Computed values

- reaction Ni(CH2CHCH2)2* → Ni(CH2CHCH2)(CH2CHCH)* + H* on Si-terminated NiSi2(111) precovered with 5.2 CH2CHCH2 per nm², in-plane cell area 1.15 nm²: harmonic transition-state theory on optB88-vdW//rev-vdW-DF2 (remark: the same calculation in rev-vdW-DF2 missed its lab check on clean surfaces' barriers; the surface itself rearranges; it may split as it lands; the layer has a lower arrangement that the search missed; the layer rearranges into a higher form than its reference, and a lower one may exist; the search may have missed a lower arrangement of the layer; may be too fast, as any rise to the separated fragments isn't counted) log₁₀ of the forward rate constant kf (s⁻¹) at 200 °C -8.7, log₁₀ of the forward rate constant kf (s⁻¹) at 300 °C -5.4, log₁₀ of the forward rate constant kf (s⁻¹) at 400 °C -3.1
- CC(O)CHC(O)O(ads) → OC(O)CHCO(ads) + C(ads) on Pt(111): harmonic transition-state theory on r2SCAN+rVV10//rev-vdW-DF2 (remark: the same calculation in rev-vdW-DF2 missed its lab check on barriers) log₁₀ of the forward rate constant kf (s⁻¹) at 200 °C 5.6, log₁₀ of the forward rate constant kf (s⁻¹) at 300 °C 7.0, log₁₀ of the forward rate constant kf (s⁻¹) at 400 °C 8.0, log10 of the reverse rate coefficient in s⁻¹ per surface site at 300 °C, for unit coverages of the reacting species 2.4
- reaction CoCp2* → Co(Cp)* + (Cp)* on Co/Si-terminated CoSi(100) precovered with 1.9 (Cp) per nm², in-plane cell area 1.56 nm²: harmonic transition-state theory on r2SCAN+rVV10//rev-vdW-DF2 (remark: the same calculation in rev-vdW-DF2 missed its lab check on clean surfaces' barriers; the energy of spin polarization is rev-vdW-DF2's; a lower path may have been missed; DFT didn't follow the whole path; the slab's lower magnetic state isn't used; may be too fast, as any rise to the separated fragments isn't counted; may be off by tenths of an eV, from the treatment of spin) log₁₀ of the forward rate constant kf (s⁻¹) at 200 °C -6.4, log₁₀ of the forward rate constant kf (s⁻¹) at 300 °C -3.2, log₁₀ of the forward rate constant kf (s⁻¹) at 400 °C -0.9
- the reaction AlI3* → AlI2* + I* on Al/Sc-terminated Al3Sc(111) precovered with 3.0 (Cp) per nm², 2.03 nm² cell: harmonic transition-state theory on optB88-vdW//rev-vdW-DF2 (remark: the same calculation in rev-vdW-DF2 missed its lab check on clean surfaces' barriers; an adsorbed state may be short-lived; may include a further rebuilding of the surface; may be too fast, as any rise to the separated fragments isn't counted) log₁₀ of the forward rate constant kf (s⁻¹) at 200 °C 7.6, log₁₀ of the forward rate constant kf (s⁻¹) at 300 °C 8.5, log₁₀ of the forward rate constant kf (s⁻¹) at 400 °C 9.1
- reaction Rh(acac)(cod)* → Rh(cyclo[CCH2CH2CHCHCH2CH2CH])(acac)* + H* on Rh(211) precovered with 1.1 acac per nm², 1.78 nm² cell, acac: acetylacetonate, cod: 1,5-cyclooctadiene: harmonic transition-state theory on r2SCAN+rVV10//rev-vdW-DF2 (remark: the same calculation in rev-vdW-DF2 missed its lab check on clean surfaces' barriers; the slab's lower magnetic state isn't used; may be too fast, as any rise to the separated fragments isn't counted) log₁₀ of the forward rate constant kf (s⁻¹) at 200 °C 10.8, log₁₀ of the forward rate constant kf (s⁻¹) at 300 °C 11.2, log₁₀ of the forward rate constant kf (s⁻¹) at 400 °C 11.5, log₁₀ of the reaction probability per gas-surface collision at 300 °C, without blocking by the layer 0.0
- bond-breaking step that turns adsorbed CCHNH2 into adsorbed CCHNH plus hydrogen adatom on Co/Si-terminated CoSi2(110): harmonic transition-state theory on RPBE//rev-vdW-DF2 log₁₀ of the forward rate constant kf (s⁻¹) at 200 °C -0.1, log₁₀ of the forward rate constant kf (s⁻¹) at 300 °C 2.0, log₁₀ of the forward rate constant kf (s⁻¹) at 400 °C 3.4, log10 of the reverse rate coefficient in s⁻¹ per surface site at 300 °C, for unit coverages of the reacting species 4.7
- reaction Mo((CH3)3CN)2(NH)* → Mo((CH3)3CNH)((CH3)3CN)N* on Mo/N-terminated β-Mo2N(001): harmonic transition-state theory on RPBE//rev-vdW-DF2 log₁₀ of the forward rate constant kf (s⁻¹) at 200 °C -1.7, log₁₀ of the forward rate constant kf (s⁻¹) at 300 °C 0.9, log₁₀ of the forward rate constant kf (s⁻¹) at 400 °C 2.8, log10(k_rev/s⁻¹) at 300 °C 1.1
- elementary step SiF2CH3* → SiFCH3* + F* on the Si-terminated ZrSi2(021) surface, axes c < a < b: harmonic transition-state theory on rev-vdW-DF2 (remark: this method missed its lab check on barriers) log₁₀ of the forward rate constant kf (s⁻¹) at 200 °C 1.4, log₁₀ of the forward rate constant kf (s⁻¹) at 300 °C 3.3, log₁₀ of the forward rate constant kf (s⁻¹) at 400 °C 4.6, log10 of the reverse rate coefficient in s⁻¹ per surface site at 300 °C, for unit coverages of the reacting species 3.9
- the reaction AlH(CH3)2Cl* → Al(CH3)2Cl* + H* on Al-terminated Ni2Al3(10-11): harmonic transition-state theory on RPBE//rev-vdW-DF2 log₁₀ of the forward rate constant kf (s⁻¹) at 200 °C 9.0, log₁₀ of the forward rate constant kf (s⁻¹) at 300 °C 9.7, log₁₀ of the forward rate constant kf (s⁻¹) at 400 °C 10.2, log10 of the reverse rate coefficient in s⁻¹ per surface site at 300 °C, for unit coverages of the reacting species 10.3
- bond scission of adsorbed CCCH2O that gives CCCHO* and H* on iridium (100): harmonic transition-state theory on RPBE//rev-vdW-DF2 log₁₀ of the forward rate constant kf (s⁻¹) at 200 °C 4.7, log₁₀ of the forward rate constant kf (s⁻¹) at 300 °C 6.1, log₁₀ of the forward rate constant kf (s⁻¹) at 400 °C 7.1, log10 of the reverse rate coefficient in s⁻¹ per surface site at 300 °C, for unit coverages of the reacting species 2.6
- dissociation of adsorbed HI into adsorbed H and I on Mo(110) with 12.5 preadsorbed CO per nm², in-plane cell area 1.12 nm²: harmonic transition-state theory on r2SCAN+rVV10//rev-vdW-DF2 (remark: the same calculation in rev-vdW-DF2 missed its lab check on clean surfaces' barriers; the saddle is mainly another motion than the bond's breaking) log₁₀ of the forward rate constant kf (s⁻¹) at 200 °C 7.3, log₁₀ of the forward rate constant kf (s⁻¹) at 300 °C 8.0, log₁₀ of the forward rate constant kf (s⁻¹) at 400 °C 8.5, log10 of the reverse rate coefficient in s⁻¹ per surface site at 300 °C, for unit coverages of the reacting species -6.4, log₁₀ of the reaction probability per gas-surface collision at 300 °C, without blocking by the layer -4.7
- AlH2* + CuCl* → AlH2Cl* + Cu* on Al/Cu-terminated η2-CuAl(001) (b < c < a setting): harmonic transition-state theory on rev-vdW-DF2 (remark: this method missed its lab check on barriers; the saddle is only one stage's, and another may be higher; DFT didn't follow the whole path) log10 of the forward rate constant in site⁻¹ s⁻¹ at 200 °C and unit coverages 9.1, log10 of the forward rate constant in site⁻¹ s⁻¹ at 300 °C and unit coverages 9.7, log10 of the forward rate constant in site⁻¹ s⁻¹ at 400 °C and unit coverages 10.1, log10 of the reverse rate coefficient in s⁻¹ per surface site at 300 °C, for unit coverages of the reacting species 11.3
- Hf(NH)F2*-to-Hf(HF)NF* step over the Hf/N-terminated HfN(100) facet: harmonic transition-state theory on optB88-vdW//rev-vdW-DF2 (remark: the same calculation in rev-vdW-DF2 missed its lab check on barriers; probably too high; no saddle, and the path may rise further) log₁₀ of the forward rate constant kf (s⁻¹) at 200 °C -15.2, log₁₀ of the forward rate constant kf (s⁻¹) at 300 °C -10.2, log₁₀ of the forward rate constant kf (s⁻¹) at 400 °C -6.7
- reaction H2* + Cl* → HCl* + H* on Al-terminated γ-TiAl(110) precovered with 11.0 Cl per nm², in-plane cell area 1.37 nm²: harmonic transition-state theory on r2SCAN+rVV10//rev-vdW-DF2 (remark: the same calculation in rev-vdW-DF2 missed its lab check on clean surfaces' barriers; the surface itself rearranges; the layer rearranges into a lower form than its reference; the layer has a lower arrangement that the search missed; the barrier may be too high, as the path starts above the reactants' lowest state; may include a further rebuilding of the surface; the layer is metastable; the slab's lower magnetic state isn't used) log10 of the forward rate constant in site⁻¹ s⁻¹ at 200 °C and unit coverages -21.9, log10 of the forward rate constant in site⁻¹ s⁻¹ at 300 °C and unit coverages -16.4, log10 of the forward rate constant in site⁻¹ s⁻¹ at 400 °C and unit coverages -12.5
- reaction Hf(CH3)2Cp2* + H* → Hf(CH3)2(Cp)* + CpH* on Si-terminated HfSi(210) (axes b < c < a): harmonic transition-state theory on optB88-vdW//rev-vdW-DF2 (remark: the same calculation in rev-vdW-DF2 missed its lab check on barriers; only an estimate, as no saddle converged) log10 of the forward rate constant in site⁻¹ s⁻¹ at 200 °C and unit coverages 2.0, log10 of the forward rate constant in site⁻¹ s⁻¹ at 300 °C and unit coverages 3.8, log10 of the forward rate constant in site⁻¹ s⁻¹ at 400 °C and unit coverages 5.1, log10 of the reverse rate coefficient in s⁻¹ per surface site at 300 °C, for unit coverages of the reacting species 2.0
- reaction SiH4* → SiH3* + H* on Si-terminated TaSi2(10-12) precovered with 7.9 CH3 per nm², in-plane cell area 1.53 nm²: harmonic transition-state theory on r2SCAN+rVV10//rev-vdW-DF2 (remark: the same calculation in rev-vdW-DF2 missed its lab check on clean surfaces' barriers; the surface itself rearranges; the layer rearranges into a higher form than its reference, and a lower one may exist; it may split as it lands; the layer has a lower arrangement that the search missed) log₁₀ of the forward rate constant kf (s⁻¹) at 200 °C 10.5, log₁₀ of the forward rate constant kf (s⁻¹) at 300 °C 11.0, log₁₀ of the forward rate constant kf (s⁻¹) at 400 °C 11.4
- the reaction cyclo[CCHCHCHCH]* → CHCHCHCHC* on Al/Cu-terminated θ-CuAl2(101): harmonic transition-state theory on r2SCAN+rVV10//rev-vdW-DF2 (remark: the same calculation in rev-vdW-DF2 missed its lab check on barriers) log₁₀ of the forward rate constant kf (s⁻¹) at 200 °C -2.2, log₁₀ of the forward rate constant kf (s⁻¹) at 300 °C 0.5, log₁₀ of the forward rate constant kf (s⁻¹) at 400 °C 2.4, log10(k_rev/s⁻¹) at 300 °C 5.6
- the reaction Si2H6* → SiH3SiH2* + H* on Si/Ti-terminated Ti5Si3(0001): harmonic transition-state theory on RPBE//rev-vdW-DF2 (remark: the program warned about an electronic state; the barrier may be too low, as DFT didn't follow the whole path; it probably has a faster way to split) log₁₀ of the forward rate constant kf (s⁻¹) at 200 °C 9.9, log₁₀ of the forward rate constant kf (s⁻¹) at 300 °C 10.5, log₁₀ of the forward rate constant kf (s⁻¹) at 400 °C 10.9, log10 of the reverse rate coefficient in s⁻¹ per surface site at 300 °C, for unit coverages of the reacting species 1.7, log10 of the reactive sticking coefficient at 300 °C 0.0
- the reaction Ni(PF3)4* → Ni(PF3)3* + PF3* on Al/Ni-terminated NiAl(110) precovered with 11.0 H per nm², 1.64 nm² cell: harmonic transition-state theory on rev-vdW-DF2 (remark: this method missed its lab check on clean surfaces' barriers; may be too fast, as any rise to the separated fragments isn't counted) log₁₀ of the forward rate constant kf (s⁻¹) at 200 °C 0.4, log₁₀ of the forward rate constant kf (s⁻¹) at 300 °C 2.8, log₁₀ of the forward rate constant kf (s⁻¹) at 400 °C 4.5, log₁₀ of the reaction probability per gas-surface collision at 300 °C, without blocking by the layer -10.1
- the reaction cyclo[CH2CH2CHCHCH]* → CpH* + H* on Mo/Si-terminated tetragonal MoSi2(110): harmonic transition-state theory on optB88-vdW//rev-vdW-DF2 (remark: the same calculation in rev-vdW-DF2 missed its lab check on barriers) log₁₀ of the forward rate constant kf (s⁻¹) at 200 °C 8.4, log₁₀ of the forward rate constant kf (s⁻¹) at 300 °C 9.1, log₁₀ of the forward rate constant kf (s⁻¹) at 400 °C 9.6, log10 of the reverse rate coefficient in s⁻¹ per surface site at 300 °C, for unit coverages of the reacting species 7.4
- SiClI2_ads → SiI2_ads + Cl_ads on silicon-terminated Mo5Si3(110): harmonic transition-state theory on RPBE//rev-vdW-DF2 log₁₀ of the forward rate constant kf (s⁻¹) at 200 °C 12.1, log₁₀ of the forward rate constant kf (s⁻¹) at 300 °C 12.2, log₁₀ of the forward rate constant kf (s⁻¹) at 400 °C 12.2, log10 of the reverse rate coefficient in s⁻¹ per surface site at 300 °C, for unit coverages of the reacting species 2.9
- reaction Ru(C2H5)Cp(CO)2* → RuCp(CO)2* + C2H5* on Ru(10-15) precovered with 8.9 CO per nm², in-plane cell area 1.69 nm²: harmonic transition-state theory on r2SCAN+rVV10//rev-vdW-DF2 (remark: the same calculation in rev-vdW-DF2 missed its lab check on clean surfaces' barriers; the barrier may be far too high, as the path may not begin at the reactant's lowest pose; may be too fast, as any rise to the separated fragments isn't counted) log₁₀ of the forward rate constant kf (s⁻¹) at 200 °C 3.8, log₁₀ of the forward rate constant kf (s⁻¹) at 300 °C 5.6, log₁₀ of the forward rate constant kf (s⁻¹) at 400 °C 6.9
- RuHCl3 + H → RuCl3 + H2 reaction with all species adsorbed on Al/Ru-terminated RuAl(110): harmonic transition-state theory on r2SCAN+rVV10//rev-vdW-DF2 (remark: the same calculation in rev-vdW-DF2 missed its lab check on barriers; the path's real top is probably higher; probably too high; only an estimate, as no saddle converged; the slab's lower magnetic state isn't used) log10 of the forward rate constant in site⁻¹ s⁻¹ at 200 °C and unit coverages 3.9, log10 of the forward rate constant in site⁻¹ s⁻¹ at 300 °C and unit coverages 5.7, log10 of the forward rate constant in site⁻¹ s⁻¹ at 400 °C and unit coverages 7.0, log10 of the reverse rate coefficient in s⁻¹ per surface site at 300 °C, for unit coverages of the reacting species 11.0
- the reaction SiH3N(CH3)2* → N(CH3)2* + SiH3* on Si-terminated MnP-type RhSi(011) (axes b < a < c) precovered with 3.8 PF3 per nm², 1.58 nm² cell: harmonic transition-state theory on rev-vdW-DF2 (remark: this method missed its lab check on clean surfaces' barriers; the layer rearranges into a higher form than its reference, and a lower one may exist; an adsorbed state may be short-lived; it may split as it lands; the barrier may be far too high, as the path may not begin at the reactant's lowest pose; only an estimate, as no saddle converged; may be too fast, as any rise to the separated fragments isn't counted) log₁₀ of the forward rate constant kf (s⁻¹) at 200 °C 9.0, log₁₀ of the forward rate constant kf (s⁻¹) at 300 °C 9.7, log₁₀ of the forward rate constant kf (s⁻¹) at 400 °C 10.2
- the reaction Zr(Cp)* + H* → Zr* + CpH* on Al-terminated D023-ZrAl3(110): harmonic transition-state theory on optB88-vdW//rev-vdW-DF2 (remark: the same calculation in rev-vdW-DF2 missed its lab check on barriers; a lower minimum lies just before the saddle; only an estimate, as no saddle converged) log10 of the forward rate constant in site⁻¹ s⁻¹ at 200 °C and unit coverages -24.8, log10 of the forward rate constant in site⁻¹ s⁻¹ at 300 °C and unit coverages -18.2, log10 of the forward rate constant in site⁻¹ s⁻¹ at 400 °C and unit coverages -13.5
- reaction Ni(CH2CHCH2)* + H* → Ni* + CH3CHCH2* on Ni/Si-terminated NiSi(010) (axes b < a < c): harmonic transition-state theory on RPBE//rev-vdW-DF2 log10 of the forward rate constant in site⁻¹ s⁻¹ at 200 °C and unit coverages 2.8, log10 of the forward rate constant in site⁻¹ s⁻¹ at 300 °C and unit coverages 4.6, log10 of the forward rate constant in site⁻¹ s⁻¹ at 400 °C and unit coverages 5.8, log10 of the reverse rate coefficient in s⁻¹ per surface site at 300 °C, for unit coverages of the reacting species 2.5
- reaction Ti(N(CH3)2)3(Cp)* → Ti(N(CH3)2)3* + (Cp)* on Si-terminated C54-TiSi2(111) precovered with 3.3 N(CH3)2 per nm², in-plane cell area 1.82 nm²: harmonic transition-state theory on rev-vdW-DF2 (remark: this method missed its lab check on clean surfaces' barriers; may be too fast, as any rise to the separated fragments isn't counted) log₁₀ of the forward rate constant kf (s⁻¹) at 200 °C -13.8, log₁₀ of the forward rate constant kf (s⁻¹) at 300 °C -9.4, log₁₀ of the forward rate constant kf (s⁻¹) at 400 °C -6.3, log₁₀ of the reaction probability per gas-surface collision at 300 °C, without blocking by the layer -22.2
- the reaction Si2H6* → SiH3SiH2* + H* on Si-terminated NbSi2(10-12) precovered with 13.7 Si per nm², 1.53 nm² cell: harmonic transition-state theory on RPBE//rev-vdW-DF2 (remark: the layer has a lower arrangement that the search missed; the reactant is unbound in this method, so this means little) log₁₀ of the forward rate constant kf (s⁻¹) at 200 °C 4.1, log₁₀ of the forward rate constant kf (s⁻¹) at 300 °C 5.3, log₁₀ of the forward rate constant kf (s⁻¹) at 400 °C 6.2
- the reaction IrCl(CO)* → IrCl* + CO* on Si-terminated IrSi(011) (axes b < a < c) precovered with 2.5 Cl per nm², 1.57 nm² cell: harmonic transition-state theory on rev-vdW-DF2 (remark: this method missed its lab check on clean surfaces' barriers; an adsorbed state may be short-lived) log₁₀ of the forward rate constant kf (s⁻¹) at 200 °C 0.9, log₁₀ of the forward rate constant kf (s⁻¹) at 300 °C 2.9, log₁₀ of the forward rate constant kf (s⁻¹) at 400 °C 4.4
- H transfer to the surface (AlH(CH3)2* → Al(CH3)2* + H*) on the Al-terminated Al3Ta(110) slab with a preadsorbed Ta layer of 17.9 atoms nm⁻², in-plane cell area 1.4 nm²: harmonic transition-state theory on r2SCAN+rVV10//rev-vdW-DF2 (remark: the same calculation in rev-vdW-DF2 missed its lab check on clean surfaces' barriers; it may split as it lands) log₁₀ of the forward rate constant kf (s⁻¹) at 200 °C 11.4, log₁₀ of the forward rate constant kf (s⁻¹) at 300 °C 11.8, log₁₀ of the forward rate constant kf (s⁻¹) at 400 °C 12.1
- CH3CH(CH2)CH3 transfer from adsorbed CpAl(CH3CH(CH2)CH3)2 to the Al/Ir-terminated IrAl(110) surface to leave adsorbed CpAl(CH3CH(CH2)CH3): harmonic transition-state theory on rev-vdW-DF2 (remark: this method missed its lab check on barriers; an adsorbate's ring lies on the surface, and has nearly left its metal) log₁₀ of the forward rate constant kf (s⁻¹) at 200 °C 8.6, log₁₀ of the forward rate constant kf (s⁻¹) at 300 °C 9.4, log₁₀ of the forward rate constant kf (s⁻¹) at 400 °C 10.0, log10 of the reverse rate coefficient in s⁻¹ per surface site at 300 °C, for unit coverages of the reacting species 5.3